Computed values

Experiment gives BaO (Fm-3m) a smallest direct gap of 3.98 eV (NaCl type, single crystal, 2 K, direct gap at X point). Within DSH, rock-salt BaO (space group Fm-3m) is found to have a calculated minimum direct energy gap of 4.720 eV.
tetragonal BeZnSnSiAs4 (space group I-4) was studied in HSE06 hybrid DFT, where its calculated minimum direct energy gap equals 1.784 eV.
rhombohedral CdAl4Sb4Se (space group R3m) was studied in optB88-vdW, where its calculated minimum direct energy gap equals 0.767 eV.
tetragonal Ba3Hf2O7 (space group I4/mmm) was studied in GW (G₀W₀@r2SCAN), where its calculated minimum direct energy gap equals 5.172 eV.
trigonal SnSiC (space group P-3m1) (-3% uniaxial strain along [1-100]) was studied in HSE06 hybrid DFT (remark: doubtful), where its calculated minimum direct energy gap equals 0.429 eV.
monoclinic In4SSeTe4 (space group Pm) (on the lattice of Sb4SSeTe4) was studied in HISS, where its calculated minimum direct energy gap equals 0.652 eV.
Within DSH, ScInAl2N4 (space group P-4m2) is found to have a calculated minimum direct energy gap of 3.545 eV.
hexagonal RbNbS2 (space group P-6m2) (on the lattice of KNbS2) was studied in DFT (PBEsol), where its calculated minimum direct energy gap equals 1.303 eV.